Computed values

compound, symmetry, theory, static index of refraction (electronic only), high-frequency dielectric constant, n at 589 nm, double refraction at long wavelengths, birefringence (λ = 589 nm), Abbe's number
PbCuVO4(OH), Pnma, r²SCAN shifted to the HSE06 gap, 2.12, 4.48, 2.18, 0.083, 0.087, 24